Calculated properties

LAK run on WRh3 (P63/mmc) finished: density of states N(E) averaged over approximately EF ± 0.4 eV = 0.673 states/eV per atom